First-principles data

Q: What does optB88-vdW//r2SCAN+rVV10 give for GeH4 adsorbed on Si(110):H with one Si–H bond per top-layer atom (in-plane cell area 1.25 nm²) (remark: not checked against measurements)?
A: The molecular adsorption energy (negative if bound) is -0.21 eV.

Q: What does scalar-relativistic PBE0 give for an isolated pair of neutral Kr and Rb atoms (lowest electronic state found, relative to the separate atoms) (remark: not checked against measurements)?
A: The interaction energy (1.3 Å apart) is 68.55 eV, the interaction energy (1.4 Å apart) is 50.09 eV, the interaction energy (1.5 Å apart) is 36.99 eV, the interaction energy (1.6 Å apart) is 27.16 eV, the interaction energy (1.8 Å apart) is 14.68 eV and the interaction energy (2 Å apart) is 7.861 eV.

Q: What does scalar-relativistic r2SCAN give for an isolated neutral P–Br atom pair (lowest-energy electronic solution found, interaction potential in units of the bare nucleus–nucleus Coulomb energy) (remark: not checked against measurements)?
A: The screening function (0.5 Å apart) is 0.0707, the screening function (0.6 Å apart) is 0.0475, the screening function (0.7 Å apart) is 0.0328, the screening function (0.8 Å apart) is 0.0237, the screening function (0.9 Å apart) is 0.0176 and the screening function (1 Å apart) is 0.0132.

Q: What does r2SCAN ΔSCF on r2SCAN+rVV10 geometries give for a C atom (bonded to 3 H and In; one of 2 alike) of intact adsorbed InMe3 on amorphous Al2O3 with 7.2 F atoms/nm² (coverage 0.90 × 10¹⁴ cm⁻²) (remark: its lab check passed, but had no case like this; one small patch, and a learned potential made the glass; the surface is metastable, as it has a lower form; at best metastable, as a reacted form is lower; a bond of the surface opens)?
A: The core-level C 1s binding energy (from the vacuum level of the adsorbate-free surface, calibrated to one measured line) is 290.66 eV.

Task: estimate the scalar-relativistic PBE0 result for an isolated neutral Ga–Hf atom pair (lowest electronic state obtained, classical binary collision, repulsive part of the potential only, energy in the centre-of-mass frame) (remark: not checked against measurements).
Answer: momentum-transfer cross section (at 100 eV) 4.48 Å², momentum-transfer cross section (at 300 eV) 2.85 Å², momentum-transfer cross section (at 1000 eV) 1.62 Å² and momentum-transfer cross section (at 3000 eV) 0.912 Å²

Q: What does one-shot HSE06 on r2SCAN+rVV10 orbitals and geometries give for a freestanding (010)-oriented nonpolar Pbcn Hf0.5Zr0.5O2 thin film with a thickness of 4 cation layers (hkl relative to a 4.9 Å × 5.7 Å × 5.2 Å cell, alternating Hf and Zr cation planes, unpassivated) (remark: this method missed its lab check; the k-mesh can miss a band edge)?
A: The ionisation energy (from the bulk band edge, face with the higher vacuum level) is 8.74 eV and the ionisation energy (from the bulk band edge, face with the lower vacuum level) is 8.57 eV.

Q: What does harmonic transition-state theory on r2SCAN+rVV10//rev-vdW-DF2 give for dissociation of adsorbed SiClF into adsorbed SiCl and an adsorbed F atom on Si-terminated PtSi(011) (axes b < a < c) (remark: the same calculation in rev-vdW-DF2 missed its lab check on barriers)?
A: The log10 of the forward rate constant in s⁻¹ (200 °C) is 5.9, the log10 of the forward rate constant in s⁻¹ (300 °C) is 7.0, the log10 of the forward rate constant in s⁻¹ (400 °C) is 7.9 and the log10 of the backward rate constant in s⁻¹ (300 °C, per site at unit coverages) is 2.6.

Q: What does optB88-vdW//rev-vdW-DF2 give for the reaction TiH(NH)* → TiH* + NH* on N/Ti-terminated TiN(100) (remark: this method puts whole depositions too far uphill)?
A: The reaction energy (each species adsorbed separately) is 2.30 eV.

Task: estimate the HSE06-D3(BJ)//r2SCAN+rVV10 with a ωB97M-V cluster correction result for the etch step (*O)3GeF + HF(g) + H2O(g) → (*O)2GeF2 + *OH + H2O(g) (HF breaking the Ge-O back bond, with H2O as the proton's relay; Ge in place of the reacting Si atom) on OH-terminated SiO2(101) (α-cristobalite, single silanols, 4.9 OH nm⁻²) (A_cell = 1.63 nm²) (remark: r2SCAN+rVV10 missed its lab check on barriers; a barrierless path may exist; a higher saddle may lie on the way; a lower path may exist; the saddle covers only a later part of the step; the saddle covers only part of the step).
Answer: reverse barrier (from the adsorbed products) 0.15 eV

Task: estimate the optB88-vdW//rev-vdW-DF2 result for the reaction cyclo[C(CH2CH3)(O)CHCHCHCH]* + O* → cyclo[C(CH2CH3)(O)CHCCHCH]* + OH* on Ir(211) (remark: not checked against measurements).
Answer: reaction energy (each species adsorbed separately) 0.75 eV

Task: estimate the optB88-vdW//rev-vdW-DF2 result for the reaction CH3NH2* → CH3NH* + H* on Co/Si-terminated CoSi(100) (remark: not checked against measurements).
Answer: reaction energy (each species adsorbed separately) 0.07 eV

Q: What does LDA give for perovskite CaTiO3 with 3 Zr for Ti in 8 formula units (one quasi-random cell, stress-free, space group P1, pseudocubic axes a ≤ b ≤ c) (remark: not checked against measurements)?
A: The lattice constant a is 3.831 Å, the lattice constant b is 3.844 Å, the lattice constant c is 3.851 Å, the volume per formula unit is 56.68 Å³, the mean bond angle at the anions that join octahedra is 149.1 degrees and the largest deviation of a cell angle from 90° is 1.7 degrees.

Task: estimate the r2SCAN result for slip by 1/2[1-10] on the (111) plane in aluminum arsenide (space group F-43m, cubic) (slip between the widely spaced atomic planes (shuffle)) (remark: not checked against measurements).
Answer: unstable stacking fault energy (also relaxed sideways) 1148 mJ/m² and fraction of the slip at the energy's maximum (also relaxed sideways) 0.5

Task: estimate the r2SCAN result for an O atom (bonded to 2 In and 2 Ga; to 2 In and 1 Ga without the defect; 3.97 Å from the defect) at interstitial H (charge -1; as a hydroxyl; nearest metals Ga at 2.5 Å, In at 2.6 Å, Ga at 2.7 Å, In at 2.7 Å and In at 3.5 Å) in amorphous In-Ga oxide (In:Ga = 1:2) (remark: not checked against measurements; a learned potential made the glass; metals trap two of the electrons, and in HSE06 such forms are almost never as stable as charge +1; includes a lasting rearrangement of the glass; without the cell's charged background, about 0.2 eV higher per unit of positive charge; with the core hole its sign may differ).
Answer: initial-state O 1s binding-energy shift (relative to its element's mean in the defect-free film) -0.11 eV and initial-state O 1s binding-energy shift (relative to the same atom without the defect) 0.49 eV

Q: What does r2SCAN give for an O atom (bonded to 3 In; 3.95 Å from the defect) at an O vacancy (charge +2; the missing O was bonded to 1 In and 2 Ga; nearest metals In at 2.2 Å, Ga at 2.2 Å, Ga at 2.3 Å, In at 3.4 Å and Zn at 3.4 Å) in amorphous oxide with a metal composition of In:Ga:Zn = 2:3:1 (remark: such values missed their lab check; a learned potential made the glass)?
A: The quadrupole coupling C_Q of ¹⁷O is 5.33 MHz and the field-gradient asymmetry η is 0.61.

Task: estimate the HSE06-D3(BJ)//r2SCAN+rVV10 result for the reaction SiH3Cl(g) → SiH3* + Cl* (dissociative adsorption; SiH3 goes to the Ge atom and Cl to the Si atom) at neighbouring atoms of two dimers in one row (bare Si and bare Ge) on otherwise H-covered Si(001) with a (2×1) reconstruction (in-plane supercell area 2.36 nm²) (remark: r2SCAN+rVV10 missed its lab check on barriers).
Answer: activation barrier (from the adsorbed state) 0.30 eV, transition-state energy (relative to the separated reactants) -0.36 eV, reverse barrier 2.20 eV and overall barrier (largest rise from any state to a later one) 0.30 eV

Q: What does HSE06 give for the point defect S_{O} in tetragonal lead titanate (Wyckoff position 1b, coordinated by 1 Ti at an average distance of 1.76 Å, chemical potentials referenced to the elemental phases (Δμi = 0)) (remark: an unsure finite-size correction; not checked against measurements)?
A: The formation energy with Fermi level at valence band top (charge +6) is -0.13 eV.

Task: estimate the scalar-relativistic r2SCAN result for an isolated pair of neutral He and Pb atoms (lowest electronic state found).
Answer: energy of the next electron configuration found above the lowest (0.1 Å apart) 0.43 eV, energy of the next electron configuration found above the lowest (0.125 Å apart) 0.56 eV, energy of the next electron configuration found above the lowest (0.15 Å apart) 0.69 eV, energy of the next electron configuration found above the lowest (0.2 Å apart) 0.77 eV, energy of the next electron configuration found above the lowest (0.25 Å apart) 0.88 eV and energy of the next electron configuration found above the lowest (2.2 Å apart) 0.90 eV

Task: estimate the r2SCAN+rVV10 result for lone vanadium adatom on suspended monolayer 1H-WS2 with one W vacancy and its entire first S coordination shell of six atoms also vacant (remark: this method missed its lab check; the empty opening is metastable).
Answer: binding energy (at its deepest site, against the free atom, positive if bound) 6.74 eV, energy relative to bulk V (at its deepest site) -1.82 eV and energy relative to an adatom on the pristine sheet (at its deepest site) -4.79 eV

Task: estimate the LAK on r2SCAN geometries result for a Zn atom (bonded to 4 O at 1.93 to 2.05 Å) in amorphous InGaZnO4 quenched at 3 K/ps (defect-free, melt-quenched sample 3) (remark: such values missed their lab check; a learned potential made the glass).
Answer: quadrupole coupling C_Q of ⁶⁷Zn 29.3 MHz

Task: estimate the r2SCAN+rVV10//rev-vdW-DF2 result for Al(CH3)3Br* dissociation to Al(CH3)3* + Br* at the (110) surface of tungsten (remark: this method puts whole depositions too far uphill; a bond is so stretched that an adsorbate may be little more than its pieces).
Answer: reaction energy (each species adsorbed separately) -0.01 eV

Task: estimate the r2SCAN-D4/SMD//B3LYP-D4 result for the aqueous reaction H3PO4 + Ge(OH)3(NHGe(OH)3) → P(O)(OH)2(OGe(OH)3) + Ge(OH)3(NH2) (1 M in pure H2O, no dissociation, no explicit solvent waters) (remark: checked against only a few measurements).
Answer: Gibbs energy of reaction at 25 °C -17.9 kJ/mol

Task: estimate the r2SCAN+rVV10 result for SiH(NMe2)3 adsorbed on bare Ge(100), with buckled dimers (p(2×2)) (molecular adsorption, coverage 0.78 nm⁻²).
Answer: shortest bond from adsorbate N to surface Ge 2.19 Å, largest change in Si-N bond length on adsorption 0.098 Å, largest change in C-N bond length on adsorption 0.046 Å and largest change in Si-H bond length on adsorption -0.024 Å

Q: What does r2SCAN on r2SCAN+rVV10 geometries give for a surface Hf atom (bonded to 6 O, and to N of the adsorbate; 1.2 Å below the adsorbate-free surface's top heavy atom) beside reacted SiMe2(NMe2)2 (split into C4H12NSi (on Hf and O) and C2H6N (on Hf)) on pristine monoclinic HfO2(-111) (coverage 0.76 × 10¹⁴ cm⁻²) (remark: other products may be lower)?
A: The Bader charge of Hf (ground state) is 2.59 e and the Bader charge of Hf (with the core hole, counting its charge) is 2.69 e.